crystal  case  functional  remark  result
Si–N bond cleavage in Si(NH$_2$)$_2$(OH)-NH$_2$ (a silicon nitride cluster model) by HF$_2$⁻ with NH$_4$⁺ in aqueous solution  associative route in 1 M pre-associated etchant with 3 extra explicit solvent waters  ωB97M-V/C-PCM//B3LYP-D4  this method missed its lab check; the change with temperature is unreliable; ωB97M-V's Si-N barriers are far below those from measured etch rates  decadic logarithm of the Eyring–Polanyi rate per bond in s⁻¹ at 80 °C with the pre-formed etchant complex at 1 mol dm⁻³ 7.4
HO$_2$⁻-mediated Si–H bond oxidation of the Si model cluster Si(SiH$_3$)$_3$–H in water  microsolvated by 6 additional waters, 1 mol/L etchant, concerted oxidation  PBE0-D3(BJ)/SMD//B3LYP-D4  this method missed its lab check; the change with temperature is unreliable  log₁₀(k$_{TST}$/s⁻¹) per bond (80 °C, [etchant] = 1 M) -1.7
oxidative attack of aqueous HO$_2$⁻ on the Ge–Si bond of the Ge(GeH$_3$)(SiH$_3$)(OH)–SiH$_3$ cluster model of SiGe  3 additional explicit water molecules, 1 M etchant, stepwise oxidation  ωB97M-V/C-PCM//B3LYP-D4  this method missed its lab check; the change with temperature is unreliable; ωB97M-V's barriers for Ge and SiGe are far above those from measured etch rates  log₁₀(k$_{TST}$/s⁻¹) per bond (80 °C, [etchant] = 1 M) 5.8
NH$_3$-promoted aqueous-phase hydrolysis of the Ti-O linkage in the Ti(OH)$_3$-OTi(OH)$_3$ cluster representing TiO$_2$  explicit solvation by 3 extra waters, 1 molar etchant, hydrolytic mechanism  LC-ωPBE-D3(BJ)/SMD//B3LYP-D4  this method missed its lab check; the change with temperature is unreliable; B3LYP-D4 and ωB97M-V disagree, so the saddle may be misplaced; the metal has fewer neighbors than in many solids, so may react far more easily than its film; the metal may hold too few waters; ωB97M-V's barriers on metals are below measured ones; forms with a further bridge, which can be much lower, were left out  log₁₀(k$_{TST}$/s⁻¹) per bond (80 °C, [etchant] = 1 M) 7.0
the aqueous cleavage of the Si-B bond of SiF3-BH3⁻ (a cluster model of boron-doped silicon) by F⁻  3 further explicit waters, etchant at 1 mol/L, associative path  r2SCAN-D4/SMD//B3LYP-D4  this method missed its lab check; the change with temperature is unreliable; continuum solvation is poor at so high a charge  log₁₀(k$_{TST}$/s⁻¹) per bond (80 °C, [etchant] = 1 M) -6.3
the aqueous cleavage of the Si-O bond of Si(OH)F2-OSiH3 (a cluster model of SiO2) by OH⁻  2 further explicit waters, etchant at 1 mol/L, associative path  LC-ωPBE-D3(BJ)/SMD//B3LYP-D4  this method missed its lab check; the change with temperature is unreliable  log₁₀(k$_{TST}$/s⁻¹) per bond (80 °C, [etchant] = 1 M) 4.6
aqueous cleavage of the Si-O bond of Si(OH)F2-OH by HO2⁻ (keeping its O-O bond)  associative pathway, 3 additional explicit waters, etchant concentration 1 mol/L  LC-ωPBE-D3(BJ)/SMD//B3LYP-D4  this method missed its lab check; the change with temperature is unreliable  log₁₀(k$_{TST}$/s⁻¹) per bond (80 °C, [etchant] = 1 M) -1.2
Sc–N bond cleavage in ScCl$_2$(H$_2$O)-NHSc(OH)$_2$(H$_2$O) (a cluster model of ScN) by F⁻ in aqueous solution  3 added explicit waters, c(etchant) = 1 mol/L, via initial addition of the new group to the metal  ωB97M-V/C-PCM//B3LYP-D4  this method missed its lab check; the change with temperature is unreliable; the metal has fewer neighbors than in many solids, so may react far more easily than its film; the metal may hold too few waters; ωB97M-V's barriers on metals are below measured ones; forms with a further bridge, which can be much lower, were left out  log₁₀(k$_{TST}$/s⁻¹) per bond (80 °C, [etchant] = 1 M) 1.5
Si–O bond cleavage by aqueous HF$_2$⁻ in the low-k organosilicate cluster model Si(CH$_3$)F$_2$-OSiH$_3$  associative pathway, 3 additional explicit waters, etchant concentration 1 mol/L  ωB97M-V/C-PCM//B3LYP-D4  this method missed its lab check; the change with temperature is unreliable; the vibrations don't confirm a saddle  log₁₀(k$_{TST}$/s⁻¹) per bond (80 °C, [etchant] = 1 M) 2.9
the aqueous cleavage of the Si-Si bond of SiF3-SiH2PH2 (a cluster model of phosphorus-doped silicon) by F⁻  3 further explicit waters, etchant at 1 mol/L, associative path  ωB97M-V/C-PCM//B3LYP-D4  this method missed its lab check; the change with temperature is unreliable  log₁₀(k$_{TST}$/s⁻¹) per bond (80 °C, [etchant] = 1 M) 2.8
cleavage of the Si–H bond in the Si(OSiH$_3$)(SiH$_3$)$_2$–H cluster model of native silicon oxide by HF$_2$⁻ in aqueous solution  associative pathway, 3 additional explicit waters, etchant concentration 1 mol/L  PBE0-D3(BJ)/SMD//B3LYP-D4  this method missed its lab check; the change with temperature is unreliable  log₁₀(k$_{TST}$/s⁻¹) per bond (80 °C, [etchant] = 1 M) 1.3
Si(OH)$_3$-F + H$_3$O⁺(aq) (acid hydrolysis, Si–F cleavage)  +1 explicit H2O, [etchant] = 1 M, associative route  LC-ωPBE-D3(BJ)/SMD//B3LYP-D4  this method missed its lab check; the change with temperature is unreliable; with so few waters the barrier may be far off  log₁₀(k$_{TST}$/s⁻¹) per bond (80 °C, [etchant] = 1 M) -5.3; log₁₀(k$_{TST}$/s⁻¹) per bond (160 °C, [etchant] = 1 M) -3.3
aqueous-phase HF attack that cleaves the Ga–O bond of the Ga-silicate model cluster Ga(OH)$_2$(H$_2$O)-OSi(OH)$_3$  3 added explicit waters, c(etchant) = 1 mol/L, via initial addition of the new group to the metal  ωB97M-V/C-PCM//B3LYP-D4  this method missed its lab check; the change with temperature is unreliable; the metal has fewer neighbors than in many solids, so may react far more easily than its film; the metal may hold too few waters; ωB97M-V's barriers on metals are below measured ones; forms with a further bridge, which can be much lower, were left out  log₁₀(k$_{TST}$/s⁻¹) per bond (80 °C, [etchant] = 1 M) 7.1
reaction of H$_3$PO$_4$(aq) with the low-k SiOCH model cluster Si(OSiH$_3$)$_2$(CH$_3$)-OSiH$_3$ that cleaves the Si–O bond  associative pathway, 3 additional explicit waters, etchant concentration 1 mol/L  r2SCAN-D4/SMD//B3LYP-D4  this method missed its lab check  log₁₀(k$_{TST}$/s⁻¹) per bond (25 °C, [etchant] = 1 M) -1.8
the aqueous cleavage of the B-O bond of B(OH)2-OSi(OH)3 (a cluster model of borosilicate glass) by water  1 further explicit water, in pure water, associative path  DLPNO-CCSD(T)/CBS//B3LYP-D4 plus ωB97M-V/SMD solvation  this method missed its lab check; the change with temperature is unreliable  log10(k$_{Eyring}$/s⁻¹) per bond at 80 °C in pure water -2.0; log10(k$_{Eyring}$/s⁻¹) per bond at 160 °C in pure water -0.8
the aqueous cleavage of the Si-Ge bond of Si(SiH3)2(OH)-GeH3 (a cluster model of SiGe) by HF2⁻  3 further explicit waters, etchant at 1 mol/L, associative path  PBE0-D3(BJ)/SMD//B3LYP-D4  this method missed its lab check; the change with temperature is unreliable; ωB97M-V's barriers for Ge and SiGe are far above those from measured etch rates  log₁₀(k$_{TST}$/s⁻¹) per bond (80 °C, [etchant] = 1 M) 3.1